{"compound": "AgGaAl6", "space_group": "P4/mmm", "method": "r²SCAN", "electron occupation of the 4d subshell per silver atom": 9.7, "DOS-weighted average of E − EF over occupied Ag 4d states [eV]": -5.87, "electron occupation of the 4s subshell per gallium atom": 1.2, "DOS-weighted average of E − EF over occupied Ga 4s states [eV]": -5.84, "electron occupation of the 4p subshell per gallium atom": 2.1, "DOS-weighted average of E − EF over occupied Ga 4p states [eV]": -4.25}
{"compound": "Mg3S8Sc4", "space_group": "C2/m, No. 12", "method": "r²SCAN", "electron occupation of the 3d subshell per scandium atom": 1.8, "electron occupation of the 3p subshell per sulfur atom": 5.0, "DOS-weighted average of E − EF over occupied S 3p states [eV]": -4.82}